Calculated properties

Task: estimate the PET-OMat-S (machine-learned potential) result for Zr$_{2}$Cu$_{3}$Ga [R-3m].
Answer: lowest zone-center optical phonon frequency (negative if imaginary) 100.8 1/cm

Task: estimate the DFT-PBEsol result for IrRuGe [P-62m].
Answer: atomic volume 14.4 A^3/atom

Task: estimate the r2SCAN+SOC result for PtGeTe [Pmn21].
Answer: E$_{f}$ -0.44 eV atom⁻¹

Task: estimate the DFT (r2SCAN) result for La$_{6}$IrO$_{12}$ [R-3].
Answer: E$_{f}$ -3.13 eV atom⁻¹

Q: What does DFT (r2SCAN) give for Ba$_{2}$AlNbO$_{6}$ (barium aluminum niobate) [Fm-3m] (ε_[111] = +1%, uniaxial)?
A: The lowest zone-center optical phonon frequency (negative if imaginary) is 134.9 1/cm, the mean high-frequency relative permittivity is 4.529, the mean long-wavelength refractive index is 2.128 and the optical birefringence (extraordinary minus ordinary) is 0.004.

Task: estimate the DFT-PBEsol result for Sc2TeS [P63/mmc] (-1.2% biaxial strain in the (0001) plane).
Answer: atomic volume 19.9 A^3/atom

Q: What does hybrid DFT (HSE06) give for Gd3GaC [Pm-3m]?
A: The DOS within ~0.4 eV of E$_{F}$ is 0.367 states/eV per atom, the spin polarisation of the electronic states near the Fermi level is -21.91 % and the maximum site-projected spin moment is 7.022 μB.

Task: estimate the DFT-PBEsol result for PbRuTeO6 [P312] (+2% biaxial strain in the (0001) plane, other dimensions held) (remark: without LO-TO splitting).
Answer: highest-frequency Γ mode without LO–TO splitting 622 1/cm

Q: What does MACE-MPA-0 (machine-learned potential) give for AgZnNO$_{4}$ [I-4] (remark: doubtful: the cell is unstable against strain in DFT)?
A: The bulk modulus K is 80 GPa.

Q: What does DFT-PBEsol give for CdZnSeTe [P3m1] (under biaxial strain of -1.5% in the (0001) plane) (remark: doubtful: the gap is so narrow that the bands may be crossed or inverted)?
A: The computed min. direct gap is 0.089 eV.

Task: estimate the PET-OMat-S (machine-learned potential) result for Fe$_{8}$Co$_{2}$SnSi [I4/mmm].
Answer: lowest zone-center optical phonon frequency (negative if imaginary) 116.2 1/cm

Q: What does vdW-DF-cx give for CrB$_{2}$ (chromium diboride) [R-3m]?
A: The DOS within ~0.2 eV of E$_{F}$ is 0.412 states/eV per atom.

Task: estimate the SevenNet-l3i5 (machine-learned potential) result for BaAgO$_{2}$ [P4/mmm].
Answer: atomic volume 17.6 A^3/atom

Q: What does hybrid DFT (HSE06) give for MgTeO4 [I-4]?
A: The lowest zone-center optical phonon frequency (negative if imaginary) is 85.53 1/cm.

Q: What does DFT (LDA) give for HfZr$_{2}$SiO$_{8}$ [I-42m] (remark: doubtful: it includes the strain energy of another functional's geometry)?
A: The ΔH$_{mix}$ relative to Zr$_{3}$SiO$_{8}$ (I-42m) and Hf$_{3}$SiO$_{8}$ (I-42m) is -1.503 meV per atom.

Task: estimate the DFT-PBEsol result for MgCd4Se5 [I-4].
Answer: hole effective mass (harmonic mean over directions) 0.223 m₀, isotropic shear modulus μ (Hill approximation) 15.24 GPa, Young's modulus (Voigt–Reuss–Hill average) 41.57 GPa, elastic constant C$_{11}$ 67.33 GPa and elastic constant C$_{12}$ 40.27 GPa

Q: What does hybrid DFT (HSE06) give for chalcopyrite zinc germanium diarsenide [I-42d] (-3% uniaxial deformation along [100], cell otherwise fixed)?
A: The computed bandgap energy is 1.14 eV.
Experiment gives unstrained ZnGeAs2 (I-42d) a band gap of 1.15 eV.

Task: estimate the optB88-vdW result for gray antimony (Sb).
Answer: DOS within ~0.2 eV of E$_{F}$ 0.063 states/eV per atom

Q: What does hybrid DFT (HSE06) give for TiPtSi [F-43m]?
A: The computed bandgap energy is 1.64 eV.

Q: What does r2SCAN+D3(BJ)-ATM give for KCuS [Cmcm]?
A: The computed bandgap energy is 1.92 eV.

Task: estimate the DFT-PBEsol result for ZrInSi2 [P4/mmm].
Answer: DOS within ~0.2 eV of E$_{F}$ 0.596 states/eV per atom, Drude ħω_p (rms average over x, y and z) 6.930 eV, free-carrier plasma energy in the ab plane 6.814 eV, c-axis Drude plasma frequency 7.157 eV, directionally averaged resistivity–mean free path product 8.161 10⁻¹⁶ Ω m² and ab-plane ρ × λ 8.232 10⁻¹⁶ Ω m²

Q: What does hybrid DFT (HSE06) give for La3AlC [Pm-3m]?
A: The DOS within ~0.4 eV of E$_{F}$ is 0.519 states/eV per atom.

Task: estimate the hybrid DFT (HSE06) result for B27 titanium monosilicide (under biaxial strain of +0.8% in the (100) plane) (remark: without LO-TO splitting).
Answer: highest-frequency Γ mode without LO–TO splitting 464 1/cm

Q: What does DFT-PBEsol give for Cs$_{2}$Be$_{2}$PAs [P-6m2]?
A: The isotropic shear modulus μ (Hill approximation) is 31.05 GPa, the Young's modulus (Voigt–Reuss–Hill average) is 74.73 GPa, the elastic constant C$_{11}$ is 107.8 GPa, the elastic constant C$_{12}$ is 27.30 GPa, the elastic constant C$_{13}$ is 6.74 GPa and the elastic constant C$_{33}$ is 86.87 GPa.